DFT results

Mn2Co2Al7 [C2/m], +1% biaxial strain in the (001) plane by MACE-MPA-0 (machine-learned potential) => energy relative to the unstrained cell 1.737 meV/atom, mean in-plane stress, positive in tension 2.030 GPa